According to PBE+D3(BJ), InGaSe2 (space group P3m1, #156) has an a of 3.896 Å and a c of 16.29 Å.
According to DFT (PBEsol), N substituting for C in VNbC2 (space group P-6m2) (1 in 18) (remark: doubtful) has a total spin moment per cell of 2.128 Bohr magnetons.
At the DFT (PBE) level, a Cl-on-S substitution in Pb4SSeTe2 (space group Fmmm, #69) (25% Cl substitution) shows an a of 8.985 Å, a b-axis lattice constant of 12.83 Å, a c of 17.92 Å, a mean distance between the dopant and its 6 nearest neighbours of 3.272 Å and a relative change in volume per atom of 1.054 %.
According to r2SCAN meta-GGA, a neutral vacant Fe site in iron pyrite (FeS2) (cell size N_atoms = 24) has a total spin moment per cell of 2 Bohr magnetons and a largest local spin magnetic moment μ_spin of 0.355 Bohr magnetons.
At the DFT (PBE) level, an Ag-on-Zn substitution in ZnGeO3 ilmenite (sublattice concentration 1/8) shows an energy of substitution of 3.7 eV.
According to DFT (PBE), a (1 0 0)-oriented surface of GaAlN2 (space group Pmn21, #31) (thickness t = 6.3 Å) has a mean distance to the closest neighbouring atom of 1.849 Å, a slab thickness between the outermost nuclei of 4.854 Å and a minimum nearest-neighbour distance of 1.795 Å.
According to vdW-DF-cx, CuAu-ordered Ga2SbAs (space group P-4m2, #115) has an atomic volume of 26 Å3/atom.
At the DFT (PBEsol) level, the (100) surface of SiGeO4 (space group P21) (4.3 Å film) shows an EA of 4.0 eV.
At the DFT-LDA level, a Ga-on-Zn substitution (site 1 of 2) in MgZn2S3 (space group P3m1, #156) (in-plane biaxial strain of +1%, (0001) orientation (pseudocubic {111}), 1-in-8 substitution) (remark: doubtful) shows a mean distance between the dopant and its 4 nearest neighbours of 2.423 Å.
At the EAM (force field) level, Pt2Co5Ni (space group Immm, #71) shows an isotropic aggregate VS of 2.099 km/s and a θD from the mean sound velocity of 309.0 K.
According to HSE06@PBE, a (11-20)-oriented surface of MgCdZnO3 (space group P3m1, #156) (thickness t = 9.4 Å) has an EA of 4.2 eV.
At the DFT-LDA level, a sheet of CrSBr (space group Pmmn, #59) (2 ML) shows a VBM depth below vacuum of 5.7 eV.